First-principles data

r2SCAN+D3(BJ) run on HfTaTeSSe2 (space group C2/m), (010) plane strained biaxially by +1.6% finished: DOS within ~0.4 eV of E_F = 0.371 states/eV per atom, strain energy = 2.905 meV atom⁻¹, ⟨σ_∥⟩ (tension positive) = 1.232 GPa
DFT-LDA run on Zr6Zn7 (space group R-3m) finished: DOS within ~0.4 eV of E_F = 0.922 states/eV per atom